With r2SCAN+rVV10, we obtain for Cl₂Re₃Se₄Tl (space group P1̄, No. 2) an energy of formation of -0.73 eV/atom.
Calculations on InNbO₃ (space group R3̄, No. 148) with hybrid DFT (HSE06) yield an energy of formation of -2.16 eV/atom.